Simulation summary

Calculations on F-43m CuBr(110) on P-4m2 AlInAs2(100) [zincblende (110)] with HSE (remark: not checked against measurements) yield a valence offset (film less substrate) of -0.55 eV and a conduction offset (film less substrate) of 0.21 eV. With r2SCAN+rVV10, we obtain for Nb₂O₅ (001) (C2/c) on an Y₂SiO₅ (201̄) (C2/c) substrate a work of separation of 1.58 J/m², a shortest distance across of 2.02 Å and an interface dipole of 1.07 eV. Calculations on Pt₂Te₃ (0001) (R3̄m) on a ZrSiO₄ (100) (I4₁/amd) substrate with r2SCAN+rVV10 (remark: this method failed a lab check: work of separation) yield a work of separation of 0.35 J/m². With r²SCAN, we obtain for Ba3V on amorphous HfO2 (remark: a learned potential made the glass) a work function of the parted electrode of 2.404 eV. Calculations on interfacial Hf occupying the Ga site at the Au(001)/β-Ga₂O₃(100) contact (2.83×10¹⁴ cm⁻²) with HSE (remark: a lone dopant may differ; an idealized interface; the same calculation in r2SCAN failed its lab check on Si and Ge) yield a segregation energy (from the interior of β-Ga2O3) of -1.35 eV and a shift of the electron barrier (doped less clean) of -0.34 eV. Calculations on Si₂N₂O (110) (Cmc2₁) on a GeAsSe (001) (Pnna) substrate with r2SCAN+rVV10 yield a work of separation of 0.71 J/m², a shortest distance across of 2.47 Å and an interface dipole of 1.44 eV. Calculations on FeCo2Ga on diamond(110) with r²SCAN yield an interface energy of 5.54 J/m². With r2SCAN with HSE06 band edges, we obtain for HfSi/Si (111), with Zn segregation (remark: this method failed its lab check) an electron barrier of 0.91 eV and a hole barrier of 0.21 eV. With r2SCAN+rVV10, we obtain for Sc₃InN (110) (Pm3̄m) on a La₂Hf₂O₇ (110) (Fd3̄m) substrate a shortest distance across of 1.93 Å and an interface dipole of 0.99 eV. Calculations on a film of GeS (001) (Pnma) on Ca₂Ta₂O₇ (110) (Fd3̄m) with r2SCAN+rVV10 with HSE06 band edges yield a valence offset (film less substrate) of 1.60 eV and a conduction offset (film less substrate) of -0.42 eV. With HSE, we obtain for GaAs on Ge(001) with S incorporated on Ge sites at the interface (1.55×10¹⁴ cm⁻²) a segregation energy (from the interior of Ge) of -0.74 eV and a shift of the band offsets (GaAs less Ge) of 0.46 eV. With r2SCAN+rVV10, we obtain for BiOCl (001) (P4/nmm) on a single-layer MoS₂ substrate (remark: this method missed its lab check) a static permittivity of the film's bulk crystal along the normal of 11.8 and an electronic permittivity of the film's bulk crystal along the normal of 4.77. Calculations on a film of AgInS₂ (110) (I4̄2d) on BeTe (110) (F4̄3m) with r2SCAN+rVV10 (remark: not checked against measurements) yield a valence offset (film less substrate) of -0.73 eV and a conduction offset (film less substrate) of -1.97 eV. Calculations on I-42d AgGaSe2(101) on Fm-3m Cs2GeF6(110) with r2SCAN+rVV10 yield a work of separation of 0.20 J/m², a shortest distance across of 2.01 Å and an interface dipole of 0.90 eV. With r2SCAN+rVV10 with HSE06 band edges, we obtain for Nb (110) in contact with baddeleyite-structured ZrO₂ (1̄11) an electron barrier of 1.26 eV. With r2SCAN+rVV10, we obtain for WSi₂ (001) (I4/mmm) on a Sr₄As₂O (001) (I4/mmm) substrate (remark: this method failed a lab check: work of separation) a work of separation of 1.04 J/m². With r2SCAN+rVV10, we obtain for TiAl₃ (112) (I4/mmm) on a ZnSiO₃ (110) (C2/c) substrate (remark: this method failed a lab check: work of separation) a work of separation of 1.42 J/m². With r²SCAN, we obtain for C in place of Si at the interface of SiO2 on Si(110), abrupt model (1.59×10¹⁴ per cm²) (remark: an idealized interface; this method failed its lab check) a segregation energy (from the interior of Si) of -0.32 eV and a potential step from the dopant (rise of SiO2's bands against Si's) of 0.03 eV. Calculations on Fe (110) in contact with BaWO₄ (001) with r2SCAN+rVV10 (remark: this method failed a lab check: a work of adhesion's change between two substrates) yield a work of separation of 1.08 J/m², a work of adhesion (at most twice the metal's surface energy) of 1.08 J/m² and a contact angle of 128 degrees. With r²SCAN, we obtain for the Re₃Fe/a-Al₂O₃ interface (remark: a learned potential made the glass) a work function of the parted electrode of 4.440 eV and a unrelaxed work of separation of 2.232 J/m². Calculations on Ag (111) in contact with MgF₂ (100) with r2SCAN+rVV10 (remark: this method failed a lab check: a work of adhesion's change between two substrates) yield a work of separation of 0.33 J/m², a work of adhesion (at most twice the metal's surface energy) of 0.33 J/m² and a contact angle of 137 degrees. With a dielectric-dependent hybrid+SOC, we obtain for the junction between BaTiO₃ and PbTiO₃ grown on SrTiO₃(001) (remark: this method failed a lab check: barrier for electrons) an electron barrier from the first layer into the second of 0.093 eV. With r2SCAN+rVV10 with HSE06 band edges, we obtain for Ima2 Sr2In2O5(100) on C2/m Al2O3(100) a valence offset (film less substrate) of 1.27 eV and a conduction offset (film less substrate) of -3.07 eV. With r2SCAN+rVV10, we obtain for CdZnTe₂ (100) (P4̄m2) [zincblende (110)] on a C (110) (Fd3̄m) substrate a shortest distance across of 2.02 Å.